crystal; symmetry; theory; E_form [eV atom⁻¹]
Zn4TeSe3; I4mm; rVV10; -0.4
MgZn3Se2S2; Cmm2; PBEsol+D3; -0.9